## Mg2Ga [C2/m, monoclinic]
r2SCAN+rVV10 results
remark: doubtful: it includes the strain energy of another functional's geometry
energy relative to the P-62c structure: 83.01 meV/atom